First-principles data

Calculations on a surface Ta atom (bonded to 10 Ta, and to C and O of the adsorbate; level with the adsorbate-free surface's top heavy atom; one of 4 alike) beside the adsorbed product of the step Ru(dmbd)(CO)3 → Ru(dmbd)(CO)2* + CO* (dmbd = 2,3-dimethylbutadiene) on bare Ta(110) (coverage 0.81 per nm²) with r2SCAN+rVV10 (remark: the product may have lower forms) yield a shortest bond length Ta-Ta of 2.81 Å, a longest bond length Ta-Ta of 3.34 Å, a bond length Ta-C (to the adsorbate) of 2.20 Å and a bond length Ta-O (to the adsorbate) of 2.29 Å.